Simulation summary

SrHBr in P4/nmm, Cl substituting for Br, 1 in 16 / DFT-PBE / substitution energy E_sub: -0.39 eV
InAl₃O₆ in R3, Zn on the In site, on 1 of 4 sublattice sites / DFT-PBE / substitution energy E_sub: 1.83 eV